First-principles data

1. monoclinic HfO$_2$(-111) hydroxylated to 2.3 bridged and 2.3 terminal OH groups/nm², Hf atom (in C7H12HfNO; bonded to O, N and 5 C, and to 2 O of the surface) of the adsorbed product of the step O-Hf(C5H5)(NMe2)2* + H2O → O-Hf(C5H5)(NMe2)(OH)* + HNMe2 (earlier: HfCp(NMe2)3 binds at O-H and loses NMe2 as HNMe2), θ = 0.76 nm⁻²: HSE06 ΔSCF on r2SCAN+rVV10 geometries (remark: its lab check passed, but had no case like this; the product may have lower forms; less sure for a transition metal in a compound) ΔE$_B$(Hf 4f7/2) relative to the substrate line -0.15 eV